Compound & Space group & Case & Theory & Remark & γ$_{surf}$ [J/m²] \\
\hline
(1 1 0) Ta$_4$W$_3$Mo$_4$ surface & C2/m & 4.4 Å slab & HSE06 & doubtful: it includes the strain energy of another functional's geometry & 3.2 \\
Ca2Ag6Zn & P-3m1 & (0001) surface, 12.1 Å film & PET-MAD-S 1.6 (machine-learned potential) & - & 0.7 \\
(11$\bar{2}$0) RhPd$_2$In$_6$ surface & P$\bar{3}$m1 & 6.7 Å slab & PET-MAD-S 1.6 (machine-learned potential) & - & 1.0 \\
(10$\bar{1}$0) Ni$_2$Cu$_3$Al$_3$ surface & P$\bar{6}$2m & 11.2 Å slab & EAM (force field) & - & 1.4 \\
TiMo8 & C2/m & (010) surface, 8.8 Å film & N12 & doubtful: it includes the strain energy of another functional's geometry & 3.0 \\
(1 1 0) CsBH$_4$ surface & F$\bar{4}$3m & 12.8 Å slab & r2SCAN+rVV10 & - & 0.2 \\
Nb2IrSi2 & P4/mbm & (100) surface, 12.2 Å film & PET-OMat-S (machine-learned potential) & - & 2.2 \\
La6ZnGa5 & Immm & (001) surface, 7.9 Å film & HSE06 & doubtful: it includes the strain energy of another functional's geometry & 1.0 \\
Mg5VRh6 & Cmmm & (010) surface, 6.5 Å film & r2SCAN+rVV10 & doubtful: it includes the strain energy of another functional's geometry & 1.8 \\
(10$\bar{1}$0) Mg$_6$MnGa$_2$ surface & P$\bar{6}$2m & 20.8 Å slab & LDA & not the ground state; doubtful: it includes the strain energy of another functional's geometry & 0.9 \\
Ti2N & P-31m & (11-20) surface, 10.2 Å film & HISS & doubtful: it includes the strain energy of another functional's geometry & 2.8 \\
(1 0 1) VW$_4$Si$_3$ surface & I4/mcm & 10.7 Å slab & rev-vdW-DF2 & doubtful: it includes the strain energy of another functional's geometry & 2.7 \\
(1 0 0) Pd$_3$Se$_2$ surface & Cmcm & 3.6 Å slab & MACE-MPA-0 (machine-learned potential) & - & 0.2 \\
TaW2 & C2/m & (001) surface, 18.2 Å film & r2SCAN & - & 3.6 \\
Sc2ZnGa & Fm-3m & (110) surface, 7.0 Å film & WC & doubtful: it includes the strain energy of another functional's geometry & 1.6 \\
(0 1 0) Sc$_4$FeGa surface & C2/c & 11.5 Å slab & r2SCAN & - & 0.9 \\
(1 0 0) KLi$_2$F$_3$ surface & I4/mmm & 5.6 Å slab & r2SCAN+D3(BJ) & - & 0.7 \\
(1 1 0) TaPt surface & P4/mmm & 13.8 Å slab & LDA & doubtful: it includes the strain energy of another functional's geometry & 3.3 \\
Ca2PtAs2 & C2/m & (110) surface, 7.9 Å film & r2SCAN & - & 1.0 \\
(1 0 0) SrIrPdGa$_2$ surface & P4/nmm & 4.3 Å slab & PET-OMat-S (machine-learned potential) & - & 0.8 \\
(1 1 0) Mn$_2$CoZn surface & P4mm & 8.0 Å slab & HSE06 & doubtful: it includes the strain energy of another functional's geometry & 0.8 \\
(11$\bar{2}$0) BaPdAg$_2$ surface & R$\bar{3}$m & 9.3 Å slab & HSEsol & doubtful: it includes the strain energy of another functional's geometry & 0.8 \\
(10$\bar{1}$1) Ni$_4$Zn surface & R$\bar{3}$m & 8.6 Å slab & MACE-MPA-0 (machine-learned potential) & - & 2.2 \\
(1 1 0) SrPdTe surface & I4$_1$md & 18.8 Å slab & PBEsol & - & 0.6 \\